Calculated properties

| compound | system | method | remark | result |
|---|---|---|---|---|
| amorphous oxide with a metal composition of In:Ga:Zn = 1:3:6 | In atom (bonded to 5 O; 3.87 Å from the defect) at an O vacancy (charge 0; the missing O was bonded to 1 Ga and 3 Zn; nearest metals Zn at 1.5 Å, Ga at 1.5 Å, Zn at 2.0 Å, Zn at 2.3 Å and Zn at 3.4 Å) | LAK on r2SCAN geometries | such values missed their lab check, which had only other elements; a learned potential made the glass | quadrupole coupling constant C_Q of ¹¹⁵In 170 MHz |
| amorphous oxide with a metal composition of In:Ga:Zn = 4:1:1 | In atom (with a share of the trapped electrons; neighbours O at 2.09, 2.18, 2.19 and 2.43 Å; nearest metal Zn at 2.64 Å; 1.78 Å from the defect) at an O vacancy holding one H (charge -1; as H on metal; the missing O was bonded to 2 In, 1 Ga and 1 Zn; nearest metals Zn at 1.8 Å, In at 1.8 Å, Zn at 2.5 Å, In at 2.7 Å and In at 3.5 Å) | LAK on r2SCAN geometries | such values missed their lab check, which had only other elements; a learned potential made the glass; it may ionize in a larger cell; metals trap two of the electrons, and in HSE06 such forms are almost never as stable as charge +1 | quadrupole coupling constant C_Q of ¹¹⁵In -268 MHz; EFG asymmetry parameter η 0.69 |
| amorphous InGaZnO4 generated with a cooling rate of 3 K/ps | In atom (bonded to 5 O and 1 H; to 6 O without the defect; 2.06 Å from the defect) at an O vacancy holding one H (charge +1; as H on metal; the missing O was bonded to 2 In and 1 Zn; nearest metals Zn at 1.8 Å, In at 2.1 Å, In at 2.1 Å, Ga at 3.3 Å and Zn at 3.5 Å) | HSE06 on r2SCAN geometries | such values missed their lab check, which had only other elements; a learned potential made the glass; the sign means little, as η is near 1 | quadrupole coupling constant C_Q of ¹¹⁵In 74 MHz |
| indium zinc oxide (amorphous, 1 In per 1 Zn) | In atom (bonded to 5 O at 2.08 to 2.24 Å), defect-free, quenched sample 3 | DFT (r2SCAN) | such values missed their lab check, which had only other elements; a learned potential made the glass | quadrupole coupling constant C_Q of ¹¹⁵In 297 MHz; EFG asymmetry parameter η 0.77 |